[PBEsol+SOC] orthorhombic Mg₄La₂PtCu (Amm2): mean density of states in a window of roughly ±0.4 eV centred on E_F = 0.596 states/eV per atom
[r2SCAN] monoclinic TiVO₃(010) slab (P2₁/m), film thickness 10.1 Å (remark: doubtful): highest spin magnetic moment among all atomic sites = 1.897 μ_B, mean density of states in a window of roughly ±0.2 eV centred on E_F = 0.196 states/eV per atom, spin polarization near the Fermi level = 86.10 %
[TM] D022 niobium trialuminide(100) slab, film thickness 7.6 Å (remark: doubtful: it includes the strain energy of another functional's geometry): surface energy per unit area = 2.42 J/m2
[r2SCAN] tetragonal Ta₄W₅ (I4/mmm): volumetric mass density = 18.14 g/cm³, mean nearest-neighbour distance = 2.759 Å, a-axis lattice constant = 9.673 Å, c-axis lattice parameter = 3.214 Å, mean bond length at the Ta site for 14-fold coordination = 2.989 Å
[PET-OMat-S (machine-learned potential)] rhombohedral CaHf₄S₈ (R3̄m), W atom occupying a Hf lattice site (site 1 of 2), 1 out of 8: energy of substitution = 3.61 eV
[r2SCAN] Ti₂GaN MAX phase, Ge atom occupying a Ga lattice site, 1 out of 8: energy of substitution = 0.01 eV
[SCAN+rVV10] orthorhombic In₂Te(100) slab (Cmcm), film thickness 4.3 Å (remark: doubtful: it includes the strain energy of another functional's geometry): surface energy per unit area = 0.39 J/m2
[MS-B86bl] rhombohedral ordered Ta₀.₂₅Nb₀.₇₅W₀.₇₅Mo₀.₂₅ (R3m), neutral Nb vacancy (next to 3 Mo, 6 Nb, 1 Ta and 4 W), supercell size: 32 atoms, reference: pure elements (remark: doubtful: it includes the strain energy of another functional's geometry): E_form = 4.05 eV
[PBEsol] tetragonal Y₅Ir₄In(110) slab (P4/mmm), film thickness 7.1 Å: workfunction = 3.62 eV
[HSE06] hexagonal Pd₆InBi₂(101̄0) slab (P6̄2m), film thickness 19.5 Å: workfunction = 4.34 eV
[rev-vdW-DF2] InGa2TeSSe (Cm): hole effective mass (harmonic mean over directions) = 0.906 m_0, alloy formation enthalpy from the Cm parent compounds InGa₂Te₂Se and InGa₂S₂Se = 10.21 meV atom⁻¹
[PBEsol] Ba2ThCu2S5 (C2/m), (010) surface, 8.1 Å film: surface energy per unit area = 0.79 J/m2
[rev-vdW-DF2] tetragonal CrPtPd₆ (P4/mmm), Ag atom occupying a Pt lattice site, 1 out of 4 (remark: doubtful): net μ_spin per cell = 8.796 μ_B
[PBEsol] orthorhombic Ca₂Pd₂Cu(100) slab (Fdd2), film thickness 9.6 Å: surface energy per unit area = 1.17 J/m2
[r²SCAN+D3(BJ)-ATM] cubic Rb₂CaCdF₆ (Fm3̄m), In atom occupying a Cd lattice site, 1 out of 4: energy of substitution = 1.14 eV
[r²SCAN+D3(BJ)-ATM+SOC] tetragonal Nb₃W₄Mo (P4mm): mean density of states in a window of roughly ±0.2 eV centred on E_F = 0.531 states/eV per atom
[LDA] K2NaScF6 (I4/m), (100) surface, 8.9 Å film: electron affinity χ = 2.32 eV
[r²SCAN+D3(BJ)] tetragonal V₃W₅ (P4/mmm), neutral vanadium antisite on the W site (next to 5 V and 9 W), 32-atom supercell: mean density of states in a window of roughly ±0.4 eV centred on E_F = 0.668 states/eV per atom
[HSE06] orthorhombic Cd₂HgSeTe₂ (Cmc2₁), Cl atom occupying a Se lattice site, 1 out of 6: calculated max. energy gap near E_F = 0.982 eV, calculated HOMO-LUMO energy gap ΔE_HL = 0.000 eV
[PBEsol] tetragonal TaIr (I4₁/amd): mean density of states in a window of roughly ±0.4 eV centred on E_F = 0.596 states/eV per atom
[r2SCAN] orthorhombic ordered AgGe₀.₅Si₀.₅S₂(110) slab (Pmn2₁), film thickness 10.3 Å: mean nearest-neighbour distance = 2.258 Å, separation of the film's two opposite outermost atomic planes = 9.881 Å, shortest nearest-neighbor distance = 2.079 Å
[HSE06] CdPbS2 (C2/m): formation energy per atom = -0.59 eV atom⁻¹
[optB86b-vdW] L12 Ni₃Ge, Zn atom occupying a Ge lattice site, 1 out of 8: mean density of states in a window of roughly ±0.4 eV centred on E_F = 0.856 states/eV per atom
[MS1] monoclinic La₈Sb₃As₂S₃ (C2/m): volume per atom = 30.1 Å3/atom
[HSE06] tetragonal HgZn₂SSe₂(100) slab (I4̄m2), film thickness 4.0 Å: mean nearest-neighbour distance = 2.362 Å, separation of the film's two opposite outermost atomic planes = 3.497 Å, shortest nearest-neighbor distance = 2.247 Å
[r2SCAN] tetragonal ordered SrCu₂Sn₀.₅Ge₁.₅ (P4̄m2): a-axis lattice constant = 4.288 Å, c-axis lattice parameter = 10.47 Å
[PBEsol+DMFT] cubic zinc telluride (F4̄3m), Ti atom occupying a Zn lattice site, 1 out of 16: largest persistent d-electron local moment in the paramagnet = 1.955 μ_B, highest instantaneous on-site magnetic moment of the d electrons = 2.160 μ_B
[HSE06] trigonal Sr₅V₄O₁₅ (P3̄m1) (remark: doubtful: two programs disagree under PBEsol): formation energy per atom = -2.81 eV atom⁻¹
[PBEsol] L10 NiFe, Cu atom occupying a Fe lattice site, 1 out of 16: mean density of states in a window of roughly ±0.4 eV centred on E_F = 0.815 states/eV per atom, spin polarization near the Fermi level = -29.83 %, net μ_spin per cell = 48.73 μ_B, highest spin magnetic moment among all atomic sites = 2.677 μ_B
[HSE06] tetragonal SrPtAl₆ (P4/mmm), neutral Pt antisite on the Al site (5-fold site), supercell size: 32 atoms, reference: pure elements (remark: doubtful: it includes the strain energy of another functional's geometry): E_form = -2.40 eV
[r2SCAN] cubic MgNbOsGa (F4̄3m), neutral Nb antisite on the Mg site, 32-atom supercell: mean outward relaxation of the nearest neighbours around the defect = 0.004 Å, maximum host-atom displacement = 0.018 Å
[r2SCAN] PdAu2Cu4Sn5 (P3m1), neutral Pd-on-Sn antisite (site 5 of 5), 36-atom cell, from the pure elements (remark: doubtful): E_form = 0.08 eV